the reaction CH3C* → CH2C* + H* on Co(0001)
functional: harmonic transition-state theory on r²SCAN+rVV10//rev-vdW-DF2
remark: the same calculation in rev-vdW-DF2 missed its lab check on barriers
log10 of the forward rate constant in s⁻¹ (200 °C): 6.2
log10 of the forward rate constant in s⁻¹ (300 °C): 7.2
log10 of the forward rate constant in s⁻¹ (400 °C): 8.0
log10 of the backward rate constant in s⁻¹ (300 °C, per site at unit coverages): 7.4

wurtzite ZnO in P63mc, no. 186, Fe_Zn defect, charge +1, spin 5/2, about C3v symmetry, nucleus: Zn with 4 O at 1.95 to 2.03 Å, 3.26 Å from the atom with the most spin, mean of 9 alike
functional: r²SCAN on HSE06 geometries
quadrupole coupling eQVzz/h of ⁶⁷Zn: 11.0 MHz
net spin on the atom (in its Voronoi cell): 0.007 electrons

H-transfer step from adsorbed C2H5 to the Mo(111) surface, C2H5* → CH3CH* + H*
functional: harmonic transition-state theory on RPBE//rev-vdW-DF2
log10 of the forward rate constant in s⁻¹ (200 °C): 6.6
log10 of the forward rate constant in s⁻¹ (300 °C): 7.8
log10 of the forward rate constant in s⁻¹ (400 °C): 8.6
log10 of the backward rate constant in s⁻¹ (300 °C, per site at unit coverages): 5.6

monoclinic ZrO2 of space group P21/c with a cation-site Ge fraction of 6.25%, dopants filling adjacent cation planes in sequence normal to the polar phase's b axis, no external stress, supercell composition Zr30Ge2O64
functional: r2SCAN
remark: not checked against measurements
energy relative to the polar Pca21 phase: -42.5 meV per formula unit

reaction SiBr* → Br* + Si* on Si/Ti-terminated C54-TiSi2(131) (axes a < b < c)
functional: harmonic transition-state theory on RPBE//rev-vdW-DF2
log10 of the forward rate constant in s⁻¹ (200 °C): 11.4
log10 of the forward rate constant in s⁻¹ (300 °C): 11.6
log10 of the forward rate constant in s⁻¹ (400 °C): 11.8
log10 of the backward rate constant in s⁻¹ (300 °C, per site at unit coverages): -1.3

2H-MoS2 in P63/mmc, interstitial H next to interstitial H, 2H polytype, at the measured lattice, charge 0, atom: Mo with 6 S at 2.38 to 2.41 Å, 4.7 Å from the defect
functional: PBEsol ΔSCF on r²SCAN geometries
remark: such values missed their lab check, which had only other elements
core-level Mo 3d binding-energy shift (relative to the perfect crystal): -0.03 eV

clean Ir(111), Cl atom (in Cl3OW; bonded to W) of reacted WOCl4 (split into Cl3OW (on Ir) and Cl (on Ir)), areal coverage of 0.98 per square nanometer
functional: PBEsol ΔSCF on r²SCAN+rVV10 geometries
remark: its lab check passed, but had no case like this; other products may be lower; a charge-transfer final state, so the main line may lie higher
core-level Cl 2p3/2 binding energy (from the Fermi level, calibrated to one measured line): 198.48 eV

clean Cu(111), surface Cu atom (bonded to 9 Cu, and to Cl of the adsorbate; 0.1 Å above the adsorbate-free surface's top heavy atom; one of 4 alike) beside reacted Si2Cl6 (split into Cl5Si2 (on Cu) and Cl (on Cu)), areal coverage of 1.14 per square nanometer
functional: RPBE ΔSCF on r²SCAN+rVV10 geometries
remark: its lab check passed, but had no case like this; other products may be lower
core-level Cu 2p3/2 binding energy (from the Fermi level, calibrated to one measured line): 932.60 eV
core-level Cu 2p3/2 binding-energy shift (relative to the substrate's own line): -0.22 eV